Simulation summary

DFT (r2SCAN) gives tetragonal Mg₂SeS in P4̄m2 (temperature: 450) a lattice contribution to the thermal conductivity at 450 K, maximized over direction (Boltzmann equation, r2SCAN functional) of 13.92 W m⁻¹ K⁻¹, an average lattice thermal conductivity κL at 450 K without isotope scattering (Boltzmann transport equation, r2SCAN) of 13.52 W m⁻¹ K⁻¹, a Γ_4ph/Γ_total of heat-carrying phonons at 450 K (r2SCAN, BTE) of 15.9 %, a mean free path above which phonons carry half of the heat at 450 K (Boltzmann transport, r²SCAN) of 61.4 nm, a phononic thermal conductivity κph parallel to the crystallographic a axis at 450 K from the BTE at the r2SCAN level of 13.92 W m⁻¹ K⁻¹ and a BTE-calculated b-direction phonon thermal conductivity κph at 450 K in r2SCAN of 13.92 W m⁻¹ K⁻¹.